{"formula": "ordered W0.5Mo0.5Te2", "case": "tantalum dopant on a molybdenum site in a sheet, 25% Ta", "xc": "PBEsol", "remark": "doubtful: the average over energy may be far from the value at the Fermi level itself, and can even change the other way", "DOS near EF (about ±0.4 eV) [states/eV per atom]": 0.293}
{"formula": "hexagonal TaWTe4", "sg": "P-6m2", "case": "iodine dopant on a tellurium site (next to 3 W), 25% I", "xc": "optB88-vdW", "DOS near EF (about ±0.4 eV) [states/eV per atom]": 0.907}